Simulation summary

When MnZnGa4O8 (F-43m) (+2% biaxial strain in the (111) plane, other dimensions held) is calculated with MACE-MPA-0 (machine-learned potential), the E_strained − E_unstrained is 10.11 meV/atom and the average in-plane normal stress (+ tensile, − compressive) is 6.994 GPa.

When Na2GaH5 (P4/mmm) (on the lattice of Na2AlH5) is calculated with SCAN, the CBM effective mass is 0.38 m0.

When PtAu3Pd3Al (C2/c) is calculated with BEEF-vdW, the near-Fermi-level density of states (DOS, window half-width ≈ 0.4 eV) is 0.416 states/eV per atom.

When AgSbS2 (Pma2) is calculated with MACE-MPA-0+D3(BJ) (machine-learned potential), the formation energy per atom is -0.2 eV atom⁻¹. In experiments on AgSbS2 (phase not stated), the formation enthalpy is -103 kJ/mol (298 K, EMF).

We ran LDA (VWN) on Hf2WC2N (Imm2) and found that its near-Fermi-level density of states (DOS, window half-width ≈ 0.2 eV) is 0.318 states/eV per atom.

We ran LDA on CsCrTe2 (R3m) (at 1 GPa) and found that its largest local spin magnetic moment μ_spin is 2.777 μ_B, its magnetocrystalline anisotropy energy (MAE, easy axis positive) is 0.066 meV/atom, its K_u is 0.364 MJ/m³ and its orbital moment m_orb of the most strongly magnetic element is 0.051 μ_B.

When RbInHf2O6 (P4/mmm) is calculated with PBEsol, the theoretical E_g is 1.5 eV.

When HfPtS2Se2 (Cm) is calculated with optB88-vdW (remark: doubtful: it includes the strain energy of another functional's geometry), the formation energy per atom is -0.9 eV atom⁻¹.